DFT results

GeS₃ [Pnma] was studied in r2SCAN+rVV10, where its theoretical smallest valence-to-conduction band separation at the same k-point equals 2.65 eV.

Within r2SCAN meta-GGA, a (101)-oriented surface of Na₂YbMgS₃ [Pnma] (remark: may be polar) is found to have a surface energy of 0.7 J m-2.

Within r2SCAN+rVV10, TiTa₂O₇ [Pnna] (non-spin-polarized) is found to have a mean atomic volume of 11 Å3/atom.

Rh₄₀Be₁₉Si₂₁ [I4/m] was studied in r2SCAN meta-GGA, where its ΔH_f equals -0.8 eV/atom.